HSE06, on the structure from r2SCAN+U, of the electrons alone, at long wavelengths gives AlVO3 (R-3) a birefringence of 0.130 and a refractive index of 2.053.